First-principles data

r²SCAN+rVV10 gives Ge:Hf₀.₇₅Zr₀.₂₅O₂ in the non-polar Pbcn phase, 3.12% Ge on cation sites (fully relaxed, single Hf₂₃Zr₈GeO₆₄ SQS) a mean Ge charge state from Bader partitioning, positive for electron loss of 2.55 e, a mean Hf charge state from Bader partitioning, positive for electron loss of 2.74 e, a mean Zr charge state from Bader partitioning, positive for electron loss of 2.71 e and a mean O charge state from Bader partitioning, positive for electron loss of -1.36 e.